| Formula | Symmetry | Theory | Mean V spin moment together with the spin it induces in its surroundings [μ_B] |
|---|---|---|---|
| RbGeVBr6 | P312, trigonal | r2SCAN+U+rVV10 | 2 |